Relaxed structures from a DFT study of SiCl2I2 adsorbed on Si-terminated Mo5Si3(110)

They can include metastable forms and reference structures, such as a clean host or a free molecule. Learned potentials proposed many of the starting structures, and made any amorphous part.

A slab (Cl2I2Mo30Si25), relaxed in rev-vdW-DF2 with the first 21 atoms held:
59
Lattice="10.0396 0 0 -0.743 10.012 0 0 0 25" pbc="T T F"
Si 9.141 0.834 6
Si 7.344 2.503 6
Si 5.547 4.172 6
Si 3.75 5.84 6
Si 1.953 7.509 6
Si 0.156 9.178 6
Mo 6.842 0.161 7.01
Mo 1.4 1.508 7.01
Mo 3.248 3.498 7.01
Mo 7.846 4.845 7.01
Mo -0.346 6.835 7.01
Mo 4.251 8.183 7.01
Si 4.121 0.834 7.129
Si 0.527 4.172 7.129
Si 6.973 7.509 7.129
Mo 8.93 2.409 8.058
Mo 5.758 2.597 8.058
Mo 5.335 5.746 8.058
Mo 2.164 5.935 8.058
Mo 1.741 9.083 8.058
Mo 8.61 9.272 8.058
Si 0.775 0.832 9.377
Si 7.464 0.826 9.392
Mo 3.231 1.66 9.405
Mo 1.407 3.354 9.427
Si 3.875 4.17 9.378
Si 7.215 4.173 9.377
Mo -0.357 4.993 9.427
Mo 7.856 6.687 9.413
Si 0.275 7.516 9.375
Si 3.634 7.516 9.391
Mo 6.083 8.334 9.445
Mo 5.005 0.014 9.459
Mo 8.941 2.42 10.723
Mo 5.76 2.569 10.736
Mo 5.328 5.767 10.739
Mo 2.153 5.926 10.717
Mo 1.771 9.083 10.736
Mo 8.59 9.275 10.74
Mo 1.404 1.519 11.724
Mo 3.242 3.495 11.728
Mo 7.853 4.86 11.72
Mo -0.361 6.826 11.717
Si 4.053 0.9 11.776
Si 0.528 4.172 11.845
Si 7.003 7.479 11.778
Mo 6.861 0.166 11.851
Mo 4.244 8.161 11.862
Si 5.552 4.165 12.742
Si 0.166 9.181 12.739
Si 9.175 0.863 12.793
Si 7.38 2.547 12.769
Si 3.716 5.801 12.781
Si 1.903 7.469 12.771
I 4.833 9.47 14.286
Cl 8.033 7.558 15.348
Si 6.156 7.989 16.055
I 4.904 5.936 16.533
Cl 6.314 9.168 17.739

A slab (Cl2I2Mo30Si25), relaxed in rev-vdW-DF2 with the first 21 atoms held:
59
Lattice="10.0396 0 0 -0.743 10.012 0 0 0 25" pbc="T T F"
Si 9.141 0.834 6
Si 7.344 2.503 6
Si 5.547 4.172 6
Si 3.75 5.84 6
Si 1.953 7.509 6
Si 0.156 9.178 6
Mo 6.842 0.161 7.01
Mo 1.4 1.508 7.01
Mo 3.248 3.498 7.01
Mo 7.846 4.845 7.01
Mo -0.346 6.835 7.01
Mo 4.251 8.183 7.01
Si 4.121 0.834 7.129
Si 0.527 4.172 7.129
Si 6.973 7.509 7.129
Mo 8.93 2.409 8.058
Mo 5.758 2.597 8.058
Mo 5.335 5.746 8.058
Mo 2.164 5.935 8.058
Mo 1.741 9.083 8.058
Mo 8.61 9.272 8.058
Mo 5.006 0.013 9.409
Si 0.783 0.841 9.395
Si 7.465 0.839 9.379
Mo 3.232 1.661 9.439
Si 3.869 4.163 9.394
Si 7.221 4.168 9.379
Mo -0.363 4.999 9.403
Mo 7.854 6.691 9.425
Si 0.282 7.509 9.379
Si 3.621 7.511 9.377
Mo 6.089 8.329 9.426
Mo 1.411 3.353 9.456
Mo 8.957 2.41 10.735
Mo 5.738 2.601 10.742
Mo 5.346 5.754 10.723
Mo 2.167 5.907 10.738
Mo 1.736 9.103 10.742
Mo 8.599 9.26 10.726
Mo 6.821 0.144 11.724
Mo 7.847 4.855 11.725
Mo -0.356 6.833 11.725
Mo 4.264 8.205 11.72
Si 4.139 0.817 11.761
Si 0.454 4.237 11.77
Si 6.978 7.503 11.84
Mo 1.399 1.493 11.855
Mo 3.263 3.51 11.865
Si 7.351 2.501 12.742
Si 1.951 7.501 12.741
Si 9.098 0.797 12.769
Si 5.582 4.195 12.795
Si 3.789 5.895 12.77
Si 0.133 9.145 12.796
I 1.966 2.875 14.296
I 4.865 0.027 15.259
Si 3.567 1.897 16.18
Cl 4.771 3.468 16.749
Cl 2.356 1.368 17.764

A slab (Cl2I2Mo30Si25), relaxed in rev-vdW-DF2 with the first 21 atoms held:
59
Lattice="10.0396 0 0 -0.743 10.012 0 0 0 25" pbc="T T F"
Si 9.141 0.834 6
Si 7.344 2.503 6
Si 5.547 4.172 6
Si 3.75 5.84 6
Si 1.953 7.509 6
Si 0.156 9.178 6
Mo 6.842 0.161 7.01
Mo 1.4 1.508 7.01
Mo 3.248 3.498 7.01
Mo 7.846 4.845 7.01
Mo -0.346 6.835 7.01
Mo 4.251 8.183 7.01
Si 4.121 0.834 7.129
Si 0.527 4.172 7.129
Si 6.973 7.509 7.129
Mo 8.93 2.409 8.058
Mo 5.758 2.597 8.058
Mo 5.335 5.746 8.058
Mo 2.164 5.935 8.058
Mo 1.741 9.083 8.058
Mo 8.61 9.272 8.058
Mo 5.012 0.008 9.403
Si 0.78 0.843 9.396
Si 7.468 0.837 9.379
Mo 1.418 3.346 9.438
Si 3.865 4.167 9.395
Si 7.222 4.167 9.378
Mo -0.358 4.993 9.409
Mo 7.855 6.689 9.426
Si 0.285 7.507 9.379
Si 3.623 7.509 9.379
Mo 6.091 8.327 9.425
Mo 3.239 1.655 9.456
Mo 8.949 2.405 10.742
Mo 5.73 2.598 10.738
Mo 5.343 5.757 10.725
Mo 2.169 5.915 10.743
Mo 1.74 9.112 10.735
Mo 8.6 9.261 10.727
Mo 6.84 0.15 11.726
Mo 7.869 4.862 11.722
Mo -0.363 6.811 11.725
Mo 4.262 8.186 11.725
Si 4.192 0.767 11.77
Si 0.511 4.186 11.758
Si 6.966 7.515 11.839
Mo 1.386 1.505 11.857
Mo 3.259 3.513 11.866
Si 7.336 2.501 12.74
Si 1.952 7.518 12.74
Si 9.11 0.81 12.796
Si 5.599 4.214 12.771
Si 3.771 5.877 12.795
Si 0.123 9.132 12.77
I 2.72 2.175 14.299
I -0.323 4.867 15.227
Si 1.62 3.701 16.183
Cl 3.107 5.009 16.754
Cl 1.169 2.46 17.768

A slab (Cl2I2Mo30Si25), relaxed in rev-vdW-DF2 with the first 21 atoms held:
59
Lattice="10.0396 0 0 -0.743 10.012 0 0 0 25" pbc="T T F"
Si 9.141 0.834 6
Si 7.344 2.503 6
Si 5.547 4.172 6
Si 3.75 5.84 6
Si 1.953 7.509 6
Si 0.156 9.178 6
Mo 6.842 0.161 7.01
Mo 1.4 1.508 7.01
Mo 3.248 3.498 7.01
Mo 7.846 4.845 7.01
Mo -0.346 6.835 7.01
Mo 4.251 8.183 7.01
Si 4.121 0.834 7.129
Si 0.527 4.172 7.129
Si 6.973 7.509 7.129
Mo 8.93 2.409 8.058
Mo 5.758 2.597 8.058
Mo 5.335 5.746 8.058
Mo 2.164 5.935 8.058
Mo 1.741 9.083 8.058
Mo 8.61 9.272 8.058
Mo 5.002 0.016 9.425
Si 0.769 0.836 9.377
Si 7.47 0.835 9.379
Mo 3.238 1.654 9.426
Mo 1.412 3.35 9.409
Si 3.871 4.177 9.379
Si 7.228 4.178 9.395
Mo -0.362 4.998 9.44
Si 0.274 7.5 9.394
Si 3.627 7.506 9.379
Mo 6.083 8.336 9.403
Mo 7.856 6.69 9.456
Mo 8.924 2.428 10.741
Mo 5.748 2.586 10.726
Mo 5.363 5.747 10.736
Mo 2.143 5.938 10.742
Mo 1.751 9.092 10.723
Mo 8.612 9.244 10.738
Mo 6.832 0.158 11.725
Mo 1.413 1.53 11.72
Mo 3.227 3.481 11.723
Mo 4.253 8.192 11.725
Si 4.126 0.829 11.84
Si 0.545 4.155 11.761
Si 6.899 7.575 11.77
Mo 7.844 4.83 11.855
Mo -0.332 6.847 11.865
Si 9.139 0.827 12.74
Si 3.756 5.838 12.742
Si 7.321 2.47 12.796
Si 5.503 4.135 12.769
Si 1.987 7.533 12.795
Si 0.194 9.232 12.771
I 8.409 6.214 14.296
I 1.254 3.352 15.268
Si -0.03 5.234 16.181
Cl 1.187 6.802 16.736
Cl 8.799 4.727 17.772

A slab (Cl2I2Mo30Si25), relaxed in rev-vdW-DF2 with the first 21 atoms held:
59
Lattice="10.0396 0 0 -0.743 10.012 0 0 0 25" pbc="T T F"
Si 9.141 0.834 6
Si 7.344 2.503 6
Si 5.547 4.172 6
Si 3.75 5.84 6
Si 1.953 7.509 6
Si 0.156 9.178 6
Mo 6.842 0.161 7.01
Mo 1.4 1.508 7.01
Mo 3.248 3.498 7.01
Mo 7.846 4.845 7.01
Mo -0.346 6.835 7.01
Mo 4.251 8.183 7.01
Si 4.121 0.834 7.129
Si 0.527 4.172 7.129
Si 6.973 7.509 7.129
Mo 8.93 2.409 8.058
Mo 5.758 2.597 8.058
Mo 5.335 5.746 8.058
Mo 2.164 5.935 8.058
Mo 1.741 9.083 8.058
Mo 8.61 9.272 8.058
Si 0.776 0.831 9.379
Si 7.463 0.825 9.394
Mo 3.232 1.661 9.403
Mo 1.408 3.353 9.425
Si 3.876 4.172 9.379
Si 7.215 4.173 9.377
Mo -0.356 4.991 9.426
Mo 7.857 6.687 9.409
Si 0.277 7.514 9.379
Si 3.634 7.515 9.395
Mo 6.083 8.336 9.439
Mo 5.005 0.015 9.457
Mo 8.94 2.417 10.723
Mo 5.761 2.57 10.738
Mo 5.33 5.765 10.741
Mo 2.154 5.923 10.726
Mo 1.77 9.084 10.735
Mo 8.589 9.276 10.742
Mo 1.402 1.518 11.725
Mo 3.239 3.495 11.725
Mo 7.859 4.868 11.72
Mo -0.367 6.818 11.724
Si 4.049 0.9 11.77
Si 0.532 4.166 11.84
Si 6.99 7.492 11.76
Mo 6.857 0.172 11.865
Mo 4.25 8.168 11.855
Si 5.545 4.164 12.741
Si 0.163 9.176 12.741
Si 9.176 0.858 12.795
Si 7.383 2.557 12.771
Si 3.727 5.808 12.796
Si 1.91 7.472 12.769
I 4.82 9.547 14.297
I 7.734 6.708 15.256
Si 6.425 8.569 16.182
Cl 8.365 0.132 16.755
Cl 5.217 8.029 17.763
